- ordered WS0.5Se1.5 (P-6m2), P-6m2-type order, 15% pairs of dissimilar atoms: GFN1-xTB (tight binding) total energy with respect to the P3m1-ordered phase -7.173 meV atom⁻¹
- Zn2SeTe (P1): LDA total energy with respect to the P3m1-ordered phase -5.995 meV atom⁻¹
- ordered In0.5Al0.5N (Cm), Cm-type order, 54% pairs of dissimilar atoms: PBE+D3 (remark: doubtful: it includes the strain energy of another functional's geometry) total energy with respect to the P3m1-ordered phase -37.37 meV atom⁻¹
- ordered InSe0.75S0.25 (P-3m1), P-3m1-type order, 17% pairs of dissimilar atoms: PBEsol+D3 (remark: doubtful: it includes the strain energy of another functional's geometry) total energy with respect to the P3m1-ordered phase 0.058 meV atom⁻¹
- V2S3Se (P-3m1): LDA (remark: doubtful: it includes the strain energy of another functional's geometry) total energy with respect to the P3m1-ordered phase 0.975 meV atom⁻¹
- ordered WS1.5Se0.5 (P-6m2), P-6m2-type order, 15% pairs of dissimilar atoms: PBE+D3(BJ) total energy with respect to the P3m1-ordered phase 1.968 meV atom⁻¹
- MoSSe (P-3m1): vdW-DF-cx (remark: doubtful: it includes the strain energy of another functional's geometry) total energy with respect to the P3m1-ordered phase 2.289 meV atom⁻¹
- ZrRbCsF6 (P-3m1), P-3m1-type order, 0% pairs of dissimilar atoms: GGA-PBEsol total energy with respect to the P3m1-ordered phase -2.418 meV atom⁻¹
- AgNaCl2 (P-3m1): LDA (remark: doubtful: it includes the strain energy of another functional's geometry) total energy with respect to the P3m1-ordered phase -1.890 meV atom⁻¹
- Al2TiHf3C2 (P-3m1), P-3m1-type order, 17% pairs of dissimilar atoms: r²SCAN+rVV10 (remark: doubtful: it includes the strain energy of another functional's geometry) total energy with respect to the P3m1-ordered phase 0.089 meV atom⁻¹
- MoZrHf2N4 (P-6m2), P-6m2-type order, 0% pairs of dissimilar atoms: PET-OMAD-S (machine-learned potential) total energy with respect to the P3m1-ordered phase -0.047 meV atom⁻¹
- NbZrN2 (R-3m): GGA-PBE (remark: doubtful: it includes the strain energy of another functional's geometry) total energy with respect to the P3m1-ordered phase -11.96 meV atom⁻¹
- ordered Mg0.5Zn0.5O (Pmn21): GGA-PBE total energy with respect to the P3m1-ordered phase -0.273 meV atom⁻¹
- Al2W3TiC2 (P-3m1), P-3m1-type order, 0% pairs of dissimilar atoms: AM05 (remark: doubtful: it includes the strain energy of another functional's geometry) total energy with respect to the P3m1-ordered phase 51.91 meV atom⁻¹
- ordered MoS1.5Se0.5 (P-6m2), P-6m2-type order, 15% pairs of dissimilar atoms: GFN1-xTB (tight binding) (remark: doubtful: it relaxed to a cell whose proportions differ from the given one's by over 8%) total energy with respect to the P3m1-ordered phase -7.767 meV atom⁻¹
- ordered SnS0.5Se1.5 (P-3m1), P-3m1-type order, 25% pairs of dissimilar atoms: optB88-vdW (remark: doubtful: it includes the strain energy of another functional's geometry) total energy with respect to the P3m1-ordered phase 0.217 meV atom⁻¹